- Pd3AgSe6 (R3), neutral Se on the Pd site (site 2 of 3), 40-atom simulation cell: LAK density of states within about 0.4 eV of the Fermi level 0.443 states/eV per atom
- W2Mo3S9Se, neutral vacancy on the S sublattice (site 8 of 9) in a sheet, 30-atom simulation cell: DFT (r2SCAN) (remark: doubtful) electron affinity 4.8 eV
- Ba2Pd6SiAs (R-3m), (11-20) surface, 10.0 Å film: v2-sregTM work function 3.8 eV
- HfTi2In (P4/mmm), Zn-for-In substitution, 1-in-8 replacement: DFT (r2SCAN) substitution energy 0.4 eV
- WIr3Co2, film with its surfaces parallel to the (110) planes, slab thickness of about 8 Å, surface indexed in the ordered cell: hybrid DFT (HSE06) (remark: doubtful) work function 4.8 eV
- BaSrRhO3 (C2/m), (100) surface, 13.0 Å film: DFT (r2SCAN) work function 2.2 eV
- Cr5Ge3C (P63/mcm): hybrid DFT (HSE06) (remark: doubtful) energy of formation 0.2 eV per atom
- Zr3Sn, film with its surfaces parallel to the (001) planes, ≈10-Å-thick layer: DFT (PBEsol) lattice constant a 6.555 Å, lattice constant b 10.22 Å, mean distance to the nearest neighbour 2.979 Å, height between the outermost atoms 8.124 Å
- LaRu2Sb2 (I4/mmm): MACE-MPA-0 (machine-learned potential) volume 22 Å³ per atom
- LiSb3O8 (P21/c), Pd-for-Li substitution, 1-in-4 replacement: HISS (remark: doubtful: the moment doesn't fit the electron count, so bands are partly filled on this k-mesh) calculated widest gap near the Fermi level 2.212 eV, calculated gap between filled and empty levels 0.000 eV, net spin moment of the cell 1.5 μB, largest spin moment on one atom 1.474 μB
- VSnS4 (C2/m), free-standing 2D crystal, 2 layers thick: rVV10 cleavage energy 0.4 J/m²
- FeGe2 (I4/mcm), Pt substituting for Fe, 1 in 8: DFT (PBEsol) density of states within about 0.4 eV of the Fermi level 0.551 states/eV per atom, spin polarisation near the Fermi level -27.16 %, net spin moment of the cell 7.149 μB, largest spin moment on one atom 1.489 μB